DFT results

Formula & Symmetry & System & Theory & Remark & Result \\
\hline
BiSbTe3 & P2/m, No. 10 & Mg_i center, atomically ordered alloy & DD-RSH-CAM + a hydrogenic model with r2SCAN's band mass & an unsure finite-size correction; a lower state may be missing; spin-orbit coupling matters here, and is left out; this method missed its lab check & (+2/+1) charge transition level above the VBM 0.47 eV; (+2/+1) charge transition level below the CBM 0.00 eV; (+1/0) charge transition level above the VBM 0.47 eV; (+1/0) charge transition level below the CBM 0.00 eV \\
alpha-As2Te3 & - & Cd_As center, 4i Wyckoff site, 6 Te neighbours, mean distance 2.87 Å & r2SCAN+rVV10 with HSE06 band edges + a hydrogenic model with r2SCAN's band mass & spin-orbit coupling matters here, and is left out; this method missed its lab check & (0/-1) charge transition level above the VBM 0.00 eV; (0/-1) charge transition level below the CBM 0.76 eV \\
beta-Si3N4 & P6_3/m, No. 176 & Ta_i center, M_tot = 0 μ_B at q = -1, M_tot = 1 μ_B at q = -2, metastable state at q = -1 & HISS & one charge is never the lowest (negative U); a lower electronic state was found; the same atoms are lower as another defect; this method missed its lab check & (-1/-2) charge transition level above the VBM 4.60 eV; (-1/-2) charge transition level below the CBM 2.02 eV \\
cubic Sc2O3 & - & Ru_Sc center, Wyckoff 8a site, 6-fold coordinated by O, mean neighbour distance 2.12 Å & r2SCAN with HSE06 band edges & less sure for a partly filled d or f shell; the host's gap may be too narrow & (+2/+1) charge transition level above the VBM 1.96 eV; (+2/+1) charge transition level below the CBM 3.73 eV; (+1/0) charge transition level above the VBM 2.91 eV; (+1/0) charge transition level below the CBM 2.78 eV; (0/-1) charge transition level above the VBM 3.69 eV; (0/-1) charge transition level below the CBM 2.00 eV \\
rhodium interstitial in amorphous Si2N2O & - & average of the lowest-energy sites of the cells & r2SCAN meta-GGA & not checked against measurements; a learned potential made the glass; the guest binds to a flaw of the glass in some cells; inside a band & (+3/+2) charge transition level above the VBM -1.18 eV \\
Dy2O3 & Ia-3 & Co on Dy's site, on the 8a site with 6 O neighbours at a mean 2.28 Å & r2SCAN with HSE06 band edges & less sure for a partly filled d or f shell; the host's gap may be too narrow; this method missed its lab check & (-1/-2) charge transition level above the VBM 4.96 eV; (-1/-2) charge transition level below the CBM 0.49 eV \\
low quartz (SiO2) & - & Pd_Si center & HSE06 hybrid DFT & less sure for a partly filled d or f shell; the host's gap may be too narrow & (-2/-4) charge transition level above the VBM 6.96 eV; (-2/-4) charge transition level below the CBM 0.86 eV \\
sphalerite ZnTe & - & H_i center, net magnetization 0 μB (q = +1), 1 μB (q = 0) & DD-r2SCAN & one charge is never the lowest (negative U) & (+1/0) charge transition level above the VBM 1.61 eV; (+1/0) charge transition level below the CBM 0.88 eV \\
HfZrO4 & Pc, No. 7 & nearest-neighbor V_O–V_O pair, two O sites: 2 Hf + 1 Zr at d̄ = 2.11 Å, and 2 Hf + 2 Zr at d̄ = 2.19 Å, M = 0 μB (q = -2), 1 μB (q = -3) & HISS & one charge is never the lowest (negative U); this method missed its lab check & (-2/-3) charge transition level above the VBM 6.08 eV; (-2/-3) charge transition level below the CBM 0.42 eV \\
3C-SiC & F-43m, No. 216 & Pt_Si center, net magnetization 1 μB (q = +1), 2 μB (q = 0) & DD-r2SCAN & the spin is unsure & (+1/0) charge transition level above the VBM 1.33 eV; (+1/0) charge transition level below the CBM 1.27 eV \\
zinc-blende GaAs & - & Bi_Ga center, ground-state configuration in each charge state & DD-r2SCAN & - & (+1/0) charge transition level above the VBM 0.74 eV; ∂(ε(+1/0) − E_VBM)/∂P 11 meV/GPa; pressure dependence of the (+1/0) level depth below EC, d(EC − ET)/dP 103 meV/GPa \\
wurtzite GaN & P63mc & Be on Ga's site next to Ca on Ga's site, net spin 0 μB at charge 0 and 1 μB at charge -1 & r2SCAN meta-GGA & this method missed its lab check & (0/-1) charge transition level above the VBM 0.09 eV; (0/-1) charge transition level below the CBM 2.28 eV \\
zinc-blende GaP & F-43m & Cd on Ga's site next to Mg on Ga's site, in its lowest form at each charge & DD-r2SCAN & the pair may not be bound; not checked against measurements & (-1/-2) charge transition level above the VBM 0.55 eV; ∂(ε(-1/-2) − E_VBM)/∂P 3 meV/GPa; pressure dependence of the (-1/-2) level depth below EC, d(EC − ET)/dP -21 meV/GPa \\
ZrSiO4 & I4_1/amd, No. 141 & Ti_i center & r2SCAN with HSE06 band edges & a lower state may be missing; less sure for a partly filled d or f shell; the carriers may be the host's own; a charge may not be stable; the host's gap may be too narrow & (0/-1) charge transition level above the VBM 5.90 eV; (0/-1) charge transition level below the CBM 0.55 eV; (-1/-2) charge transition level above the VBM 6.13 eV; (-1/-2) charge transition level below the CBM 0.32 eV \\
stibnite Sb2S3 & Pnma, No. 62 & Bi_S center, 4c site, 3-fold coordinated by antimony, average site–Sb distance 2.75 Å & r2SCAN+rVV10 with HSE06 band edges & spin-orbit coupling matters here, and is left out; a charge may not be stable; an unsure finite-size correction; this method missed its lab check & (+7/+5) charge transition level above the VBM 0.07 eV; (+7/+5) charge transition level below the CBM 1.76 eV \\
cubic BN & - & Cr_B center, net magnetization 3 μB (q = 0), 4 μB (q = -1) & DD-r2SCAN & - & (0/-1) charge transition level above the VBM 4.71 eV; (0/-1) charge transition level below the CBM 1.96 eV \\